Computed values

Within r2SCAN, an O atom (bonded to 1 Ga and 3 Zn; 3.18 Å from the defect) at an O vacancy holding one H (charge -1; as H on metal; the missing O was bonded to 2 Ga and 2 Zn; nearest metals Ga at 1.8 Å, Zn at 2.6 Å, Zn at 2.8 Å, Zn at 3.3 Å and Zn at 3.4 Å) in amorphous ternary oxide containing gallium and zinc in a mole ratio of 1 to 2 (remark: not checked against measurements; a learned potential made the glass; metals trap two of the electrons, and in HSE06 such forms are almost never as stable as charge +1; includes a lasting rearrangement of the glass; without the cell's charged background, about 0.2 eV higher per unit of positive charge; with the core hole its sign may differ) is found to have an initial-state O 1s binding-energy shift (relative to its element's mean in the defect-free film) of 0.42 eV and an initial-state O 1s binding-energy shift (relative to the same atom without the defect) of -0.02 eV.
Within r2SCAN, an O atom (bonded to 1 In, 1 Ga and 2 Zn; 3.82 Å from the defect) at interstitial H (charge -1; as H on metal; nearest metals In at 1.8 Å, In at 2.0 Å, In at 3.3 Å, Zn at 3.4 Å and Ga at 3.4 Å) in amorphous InGaZnO4 of low density (5.53 g/cm³) (remark: such values missed their lab check; a learned potential made the glass; usually not the lowest form at this charge; the sign means little, as η is near 1) is found to have a quadrupole coupling C_Q of ¹⁷O of -2.75 MHz and a field-gradient asymmetry η of 0.92.
The Ta_Al defect in monoclinic scandium aluminum nitride ScAl7N8 (Cm, no. 8) (chemically ordered alloy, 2a site, 4 N neighbors, mean bond length 1.91 Å) was studied in DD-RSH-CAM, where its distance from the Ta atom to its nearest neighbour, N (charge +2) equals 1.91 Å, its displacement of the Ta atom from the lattice site (charge +2) equals 0.08 Å, its distance from the Ta atom to its nearest neighbour, N (charge +1) equals 1.98 Å, its displacement of the Ta atom from the lattice site (charge +1) equals 0.23 Å, its distance from the Ta atom to its nearest neighbour, N (charge 0) equals 2.00 Å and its displacement of the Ta atom from the lattice site (charge 0) equals 0.25 Å.
Within rev-vdW-DF2, Si-terminated TiSi(210) (lattice constants b < c < a) with adsorbed NH is found to have a shortest bond from adsorbate N to surface Si of 1.78 Å, a shortest bond from adsorbate N to surface Ti of 2.04 Å and a N-H bond length within the adsorbate of 1.02 Å.
Within harmonic transition-state theory on RPBE//rev-vdW-DF2, the elementary step SiCl3N(C(CH3)(NCH3))(CH3)* → SiCl2N(C(CH3)(NCH3))(CH3)* + Cl* on the nickel-terminated (100) surface of δ-Ni2Si (lattice parameters b < a < c) (remark: a lower, chelated state may have been missed; DFT didn't follow the whole path; the reactant is unbound in this method, so this means little) is found to have a log10 of the forward rate constant in s⁻¹ (200 °C) of 3.8, a log10 of the forward rate constant in s⁻¹ (300 °C) of 5.1 and a log10 of the forward rate constant in s⁻¹ (400 °C) of 6.1.
Within rev-vdW-DF2, AlH3* + ScBr3* -> AlH3Br* + ScBr2* on Al/Sc-terminated Al3Sc (111) (remark: the saddle is only one stage's, and another may be higher; DFT didn't follow the whole path) is found to have a Sc-Br distance in the transition state (breaking bond) of 3.50 Å, a Al-Br distance in the transition state (forming bond) of 2.47 Å, a magnitude of the transition state's imaginary frequency (rigid slab) of 32 cm-1, a net Bader charge on the adsorbate in the transition state of -1.04 e and a zero-point correction to the forward barrier of 0.04 eV.
A surface Zn atom (bonded to 3 O, and to O of the adsorbate; 1.4 Å below the adsorbate-free surface's top heavy atom; one of 2 alike) beside reacted acetylacetone (enol) (split into C5H7O2 (on Zn) and H (on O)) on hydroxylated wurtzite ZnO(0001) surface with 5.6 OH per nm² in bridge sites (surface coverage 0.92 nm⁻²) was studied in r2SCAN ΔSCF on r2SCAN+rVV10 geometries (remark: the slab has an unscreened polarization field; the slab's own field lowers the top's lines by roughly 0.2 eV against the substrate's; its calibration, in a metal, may not carry over; other products may be lower), where its core-level Zn 2p3/2 binding energy (from the vacuum level of the adsorbate-free surface, calibrated to one measured line) equals 1024.23 eV.
a free-standing (100) film of 8 cation layers cut from rock salt (Fm-3m) MgO (2×2 cell, with 5 H2O taken up on each face per 35 Å² cell) was studied in r2SCAN+rVV10 (remark: not checked against measurements), where its spacing between cation layers 1 and 2 (counted from the surface, mean of both faces) equals 2.141 Å, its spacing between cation layers 2 and 3 (counted from the surface, mean of both faces) equals 2.088 Å, its spacing between cation layers 3 and 4 (counted from the surface, mean of both faces) equals 2.095 Å and its spacing between cation layers 4 and 5 (counted from the surface, mean of both faces) equals 2.093 Å.
Within binary-encounter-Bethe (BEB) theory on Hartree-Fock orbitals with an ωB97M-V threshold, gaseous Hf(MeCp)2(OMe) (name: methoxobis(methylcyclopentadienyl)hafnium) (remark: not checked against measurements; Hartree-Fock's electronic state may differ from DFT's) is found to have an electron-impact ionization rate coefficient (Maxwellian electrons, kT = 2 eV) of 3e-15 m³/s, an electron-impact ionization rate coefficient (Maxwellian electrons, kT = 3 eV) of 1.4e-14 m³/s, an electron-impact ionization rate coefficient (Maxwellian electrons, kT = 5 eV) of 6.3e-14 m³/s and an electron-impact ionization rate coefficient (Maxwellian electrons, kT = 10 eV) of 2.7e-13 m³/s.
The band of the bend of OH bonded to Si (mixed with the rock of CH3 bonded to N; the higher in wavenumber of 2 such; one mode per cell) at the reacting site before the step O-Hf(C5H5)(NMe2)2* → O-HfH(C5H5)(NMe2)* + MeN=CH2 (earlier: HfCp(NMe2)3 binds at O-H and loses NMe2 as HNMe2) on alpha-cristobalite SiO2 (101) surface carrying 4.9 × 10¹⁴ single silanols/cm² (cell area 1.6 nm²) was studied in rev-vdW-DF2 (remark: such values missed their lab check in r2SCAN+rVV10), where its harmonic wavenumber equals 1177 cm-1.
the gas-phase ligand-exchange reaction ZrCl4 + AlH(CH3)2 → ZrHCl3 + Al(CH3)2Cl was studied in PBE0-D3(BJ)//ωB97X-D3(BJ) (remark: not checked against measurements), where its reaction enthalpy at 298 K equals 28.5 kJ/mol.
Within HSE06, diffusion of interstitial As in beta-gallium sesquioxide (path: the lowest for long-range travel along one line, charge +3) (remark: a rival form or path lies close; not checked against measurements) is found to have a lowest principal value of the saddle's elastic dipole less the ground state's orientation average (positive if it expands the crystal) of -17.1 eV, a middle principal value of the saddle's elastic dipole less the ground state's orientation average (positive if it expands the crystal) of -15.0 eV and a highest principal value of the saddle's elastic dipole less the ground state's orientation average (positive if it expands the crystal) of 11.7 eV.
Within r2SCAN on HSE06 geometries, the B_Si-V_N complex in β-trisilicon tetranitride (P63/m, no. 176) (charge +1, spin 1/2, on the N site with 3 Si at a mean 1.73 Å, about Cs symmetry, nucleus: Si with 4 N at 1.72 to 1.75 Å, 2.98 Å from the atom with the most spin, mean of 2 alike) (remark: this charge is never the stable one) is found to have a net spin on the atom (in its Voronoi cell) of 0.004 electrons.
Within r2SCAN, Bi at the Σ9 (221)[1-10] symmetric tilt grain boundary in fcc Cu (one solute atom per 0.77 nm²) (remark: only its sign was checked against measurements) is found to have a Rice-Wang change in the work of separation per solute atom (negative if embrittling) (solute left where the cleavage finds it) of -2.09 eV and a change in the work of separation per area (solute left where the cleavage finds it) of -0.44 J/m².
m-phase HfO2 (P21/c) with a titanium content of 6.25% of all cations (in-plane lattice fixed to the polar phase's (111) plane at -2% biaxial strain, most stable orientation of this phase, one Hf30Ti2O64 special quasirandom structure) was studied in r2SCAN+rVV10 (remark: the monoclinic phase is strongly distorted), where its effective coordination number of Ti equals 5.3, its mean bond length of Ti equals 1.954 Å, its effective coordination number of Hf equals 6.4, its mean bond length of Hf equals 2.105 Å, its effective coordination number of O equals 3.2 and its mean bond length of O equals 2.098 Å.
an Ir atom inserted into amorphous Ti42C17N41 (relaxation started from the biggest holes in the network, averaged over sites) was studied in r2SCAN (remark: this method missed its lab check; a learned potential made the glass; single hops understate the barrier to diffusion), where its barrier of the easiest single hop equals 1.38 eV and its solution energy at the easiest hop's saddle (against bulk Ir) equals 2.10 eV.